Simulation summary

DFT-r2SCAN gives Pca2₁ HfO2 with Sr on 3.12% and Ta on 6.25% of the cation sites (stress-free, one SQS (Hf29Ta2SrO64), homogeneous switching, polar layers become spacers and spacers become polar) (remark: not checked against measurements) a ΔE(reversed − initial), same dopant site occupancy of -0.5 meV per formula unit and a spontaneous polarization P_s (half the switched charge along c) of 51.7 μC cm⁻². DFT-r2SCAN gives yttrium at the titanium position neighboring fluorine at the oxygen position in anatase O2Ti (lowest-energy configuration for each charge state) (remark: not checked against measurements) a relaxation volume in charge state 0 of 15.8 Å3, a formation energy sensitivity to equibiaxial tensile strain in the (001) plane for the defect with charge 0, ∂E_form/∂ε of -198 meV/%, a strain sensitivity of the defect formation energy under [100] uniaxial tensile stress, signed minimum over orientations (q = 0) of -119 meV/% and a highest slope of formation energy vs. tensile strain among defect orientations, uniaxial stress along [100], charge 0 of -42 meV/%. DFT-r2SCAN predicts that an O atom (bonded to 2 In and 1 Ga; 2.77 Å from the defect) at an O vacancy (charge +2; the missing O was bonded to 3 In and 1 Ga; nearest metals In at 2.4 Å, Ga at 2.5 Å, In at 2.5 Å, In at 2.6 Å and Ga at 3.3 Å) in amorphous In-Ga oxide (In:Ga = 2:1) (remark: not checked against measurements; a learned potential made the glass; includes a lasting rearrangement of the glass; without the cell's charged background, about 0.2 eV higher per unit of positive charge; with the core hole its sign may differ) has an O 1s XPS binding energy shift (initial-state approximation) referenced to the mean of all O sites in the defect-free film of 0.12 eV and an initial-state O 1s core-level shift (CLS) from the same atom's binding energy in the pristine structure of 0.34 eV. DFT-r2SCAN predicts that yttrium and tungsten co-doped Hf0.5Zr0.5O2, antipolar orthorhombic phase (Pbca), at 6.25% and 3.12% of cation sites, respectively (0 GPa, Zr15Hf14Y2WO64 quasirandom supercell, single configuration) (remark: not checked against measurements) has a calculated bandgap energy (counting any defect levels) of 2.97 eV. LAK with a full core hole on r2SCAN geometries gives an O atom (neighbours Ga at 1.89 Å (which has 4 O), Ga at 1.92 Å (4 O), Ga at 1.94 Å (4 O); 2.19 Å from the defect) at an O vacancy (charge +2; the missing O was bonded to 3 Ga; nearest metals Ga at 1.7 Å, Ga at 1.9 Å, Ga at 2.5 Å, Ga at 3.3 Å and Zn at 3.3 Å) in a-Ga-Zn-O (cation ratio Ga:Zn = 2:1) (spectral broadening 1 eV, measured ZnO peak used as the energy calibration standard) (remark: not checked against measurements; a learned potential made the glass; includes a lasting rearrangement of the glass) a X-ray absorption cross-section σ at O K-edge peak 1 of 2 of 1.40 Mb and an O K-edge XAS intensity at the top of peak 2 of 2 (as a cross section) of 0.59 Mb. r2SCAN-D4//ωB97X-D3(BJ) gives gas-phase Cr(CO)3⁺ production via e⁻ + Cr(C6H6)(CO)3 → Cr(CO)3⁺ + C6H6 + 2e⁻ (remark: not checked against measurements) a thermochemical reaction threshold ΔE(0 K) of 9.77 eV. PBEsol ΔSCF on r2SCAN+rVV10 geometries gives a C atom (bonded to 3 H and Ga, and to Co of the surface) of intact adsorbed GaMe3 on bare Co(0001) (coverage 1.19 per nm²) (remark: its lab check passed, but had no case like this; at best metastable, as a reacted form is lower) a C 1s binding energy (referenced to the Fermi level, calibrated to one measured line) of 283.12 eV. ωB97M-V/C-PCM//B3LYP-D4 predicts that the aqueous cleavage of the Ge-H bond of GeH2(GeH3)-H (a cluster model of germanium) by acid hydrolysis with H3O⁺ (with 3 extra water molecules treated explicitly, 1 mol L⁻¹ etchant, direct pathway involving no adduct) (remark: this method missed its lab check; ωB97M-V's barriers for Ge and SiGe are far above those from measured etch rates) has a largest free energy barrier at 25 °C measured from the reactants or any preceding minimum of 151.0 kJ/mol and a log10 of the reaction rate per bond in 1/s from the Eyring equation at 25 °C with 1 M etchant of -13.7. PBEsol on HSE06 geometries predicts that potassium at the gallium position in wurtzite GaN (charge -1, spin 1/2, about Cs symmetry, nucleus: Ga with 4 N at 1.93 to 1.94 Å, 1.94 Å from the atom with the most spin, mean of 2 alike) (remark: the isotropic part lacks core polarization) has a ⁶⁹Ga isotropic hyperfine coupling of -63.2 MHz and a ⁶⁹Ga anisotropic hyperfine parameter b (A∥ = a + 2b) of -1.02 MHz. LAK on r2SCAN geometries predicts that an In atom (with a share of the trapped electrons; neighbours O at 2.15, 2.18, 2.18 and 2.22 Å; nearest metal In at 2.90 Å; 1.77 Å from the defect) at an O vacancy holding one H (charge -1; as H on metal; the missing O was bonded to 4 In; nearest metals In at 1.7 Å, In at 1.8 Å, In at 2.2 Å, In at 2.4 Å and Zn at 3.2 Å) in amorphous 5:1:3 indium-gallium-zinc oxide (remark: such values missed their lab check, which had only other elements; a learned potential made the glass; it may ionize in a larger cell; metals trap two of the electrons, and in HSE06 such forms are almost never as stable as charge +1) has a ¹¹⁵In C_Q of 111 MHz and a quadrupolar asymmetry parameter η_Q of 0.18. PBEsol ΔSCF on r2SCAN+rVV10 geometries gives an F atom (bonded to Ge of the surface; F-surface Ge 1.77 Å) of reacted SF4 (split into F2S (on Ge) and 2 × F (on Ge)) on bare Ge(100) in the p(2×2) buckled-dimer reconstruction (adsorption density 0.78 nm⁻²) (remark: not checked against measurements; other products may be lower) a F 1s CLS relative to gas-phase SF4 (F bonded to S, averaged over 4 atoms) of -5.38 eV. DD-PBE0 on r2SCAN geometries predicts that amorphous SiOCN with 11% H and one added Ag atom (charge state 0, averaged over the lowest-energy site in each cell) (remark: not checked against measurements; the glass is a bond-switching model) has an E_sol (ref. free Ag atom) of -0.19 eV. DFT-r2SCAN predicts that a Ga atom (bonded to 5 O; to 6 O without the defect; 2.95 Å from the defect) at interstitial H (charge -1; as a hydroxyl; nearest metals Ga at 2.3 Å, Ga at 2.5 Å, Ga at 2.7 Å, Ga at 2.8 Å and Ga at 3.0 Å) in am-Ga2O3 (remark: not checked against measurements; a learned potential made the glass; metals trap two of the electrons; includes a lasting rearrangement of the glass; without the cell's charged background, about 0.2 eV higher per unit of positive charge; with the core hole its sign may differ) has a Ga 1s XPS binding energy shift (initial-state approximation) referenced to the mean of all Ga sites in the defect-free film of 0.01 eV and an initial-state Ga 1s core-level shift (CLS) from the same atom's binding energy in the pristine structure of 0.19 eV. ωB97X-D3(BJ) predicts that the transition state of the gas-phase protolysis W(OH)3Br2 + H2O → W(OH)4Br + HBr (doublet path, step 2 of 2) has a W-Br bond length (bond that breaks during the reaction) of 3.96 Å, a Mayer bond order of the W–Br bond broken in the reaction of 0.05, a H-O bond length (bond that breaks during the reaction) of 1.37 Å, a Mayer bond order of the H–O bond broken in the reaction of 0.26, a W-O internuclear distance for the bond formed in going from reactants to products of 2.02 Å and a Mayer bond order of the new W–O bond made by the reaction of 0.74. RPBE-D3//r2SCAN+rVV10 predicts that Si(OEt)4 adsorbed on a free monolayer of WSe2 (molecular adsorption, coverage 0.66 nm⁻²) (remark: not checked against measurements) has an E_slab+ads − E_slab − E_ads,free of -0.83 eV. rev-vdW-DF2 with HSE06 band edges predicts that phosphorus at the germanium position in Ge4SSe3 (P-1, triclinic) (ordered alloy phase, 2i site with 1 S and 2 Se in the first coordination shell, ⟨d⟩ = 2.53 Å, atoms exchanged with pure-element reservoirs) (remark: not checked against measurements) has a ΔH_f (E_F = E_VBM + E_g/2) of 1.16 eV and a preferred defect charge q with the electron chemical potential at mid-gap of 1 e. PBEsol on HSE06 geometries predicts that Pd on Hf's site in monoclinic HfO2 (P21/c) (charge -1, spin 1/2, about C1 symmetry, nucleus: O with 1 Pd at 1.97 Å and 2 Hf at 2.05 to 2.07 Å, 1.97 Å from the atom with the most spin) has an a_iso(¹⁷O) of -8.05 MHz, a ¹⁷O anisotropic HFCC A_aniso (A∥ = A_iso + 2A_aniso) of -4.01 MHz, a ¹⁷O nuclear quadrupole coupling e²Qq/h of -6.27 MHz and a Voronoi atomic spin population ρ of 0.021 electrons. r2SCAN+rVV10 gives Pt ad-cluster of 2 atoms on Si(111) with full H termination, one H to each top Si atom (lowest-energy isomer located, incl. any surface reaction) (remark: this method missed its lab check; it reacts with the surface, and a lower structure may well be missing) a cluster binding energy per atom vs. separated adatoms on the surface (positive = bound) of 0.15 eV and a formation energy per metal atom (reference: bulk metal) of 1.04 eV. DFT-PBEsol gives GeTe (R3m) (polar rhombohedral structure, in shear on (11-20) along [-1101], other stresses relaxed) a true (Cauchy) shear stress when sheared by 1.4% of 0.81 GPa, a true (Cauchy) shear stress when sheared by 2.4% of 1.34 GPa, a true (Cauchy) shear stress when sheared by 3.5% of 1.92 GPa, a true (Cauchy) shear stress when sheared by 3.9% of 2.17 GPa, a true (Cauchy) shear stress when sheared by 4.4% of 2.33 GPa and a true (Cauchy) shear stress when sheared by 5.2% of 2.71 GPa. ωB97X-D3(BJ) predicts that the gas-phase insertion pathway from SiH(CH3)3 + SiCl2 to CH3Si(CH3)2SiHCl2 has a S(TS) − S(separated reactants) at 298 K and 1 bar on the singlet spin surface of -164.3 J/(mol K) and a ΔZPE‡ (singlet, relative to separated reactants) of 2.5 kJ/mol. DD-PBE0 on HSE06 geometries gives the hydrogen interstitial neighboring phosphorus at the silicon position in beta-CSi (3C polytype, charge +1, spin 1/2, about C3v symmetry, nucleus: C with 4 Si at 1.86 to 1.89 Å, 4.37 Å from the atom with the most spin, mean of 3 alike) (remark: this charge is never the stable one) a carbon-13 contact hyperfine coupling of 23.1 MHz, a b(¹³C) (where A∥ = a + 2b) of 1.63 MHz and a Voronoi atomic spin population ρ of 0.018 electrons. ωB97M-V/C-PCM//B3LYP-D4 predicts that H3PO4-induced splitting of SiF3-NHBH2 (SiBN model cluster) at its Si–N bond under aqueous conditions (associative pathway, 3 additional explicit waters, etchant concentration 1 mol/L) (remark: this method missed its lab check; ωB97M-V's Si-N barriers are far below those from measured etch rates) has a largest free energy barrier at 25 °C measured from the reactants or any preceding minimum of 71.3 kJ/mol and a log10 of the reaction rate per bond in 1/s from the Eyring equation at 25 °C with 1 M etchant of 0.3. PBE0-D3(BJ)//ωB97X-D3(BJ) gives the gas-phase dissociative ionization e⁻ + CrCp(OH) → Cr(OH)⁺ + Cp + 2 e⁻ (remark: not checked against measurements) a thermochemical reaction threshold ΔE(0 K) of 10.84 eV. DFT-HSE06 gives polar o-ZrO2 co-doped with cation-site La (6.25%) and anion-site Cl (3.12%) (0 GPa, Zr30La2O62Cl2 quasirandom supercell, single configuration) a mean static k value at fixed strain of 26.4, a static dielectric tensor component ε_11 at fixed strain, with 1 along the long axis a of 22.5, a κ along b (static, fixed strain) of 28.3 and a clamped static relative permittivity along the polar axis c of 28.5.